First-principles data

formula  case  functional  remark  result
Ga vacancy near the Al2O3/As-terminated In0.5Ga0.5As(001) interface  8.4 Å into the In0.5Ga0.5As from interface 2, the lower As-terminated (001) face of In0.5Ga0.5As against Al2O3, at a site bonded to 4 As  HISS  one site in one model; the defect moves or rebonds away from this site; not converged with the cell's size; the same calculation in HSE06 missed its lab check  effective correlation energy U (charge 0) -0.53 eV
near-interfacial V_O in an amorphous La2O3/SiO2 bilayer, both layers amorphous  4.1 Å into the amorphous La2O3 from interface 1, at a site bonded to 4 La  r²SCAN  one site in one model; a lower electronic state wasn't relaxed; a nearby site is lower; a lower state of another sort isn't counted; not converged with the cell's size; a lower structure may be missing; the same calculation in HSE06 missed its lab check  effective correlation energy U (charge +1) 0.98 eV
O_i near the a-HfO2/a-In2O3 interface  2.5 Å into the amorphous HfO2 from interface 1, bonded to 2 Hf + 1 O at charge +2, bonded to 3 Hf at charge -2  r²SCAN  one site in one model; its depth differs with its charge; the same calculation in HSE06 missed its lab check  effective correlation energy U (charge +1) -0.41 eV
Hf on Si's site near the interface of HfO2 on Si(001)  2.7 Å into the Si from interface 2, the lower (001) face of Si against HfO2, at a site bonded to 4 Si  HISS  one site in one model; includes a wider rearrangement of the stack; not converged with the cell's size; its depth differs with its charge  effective correlation energy U (charge +1) 0.38 eV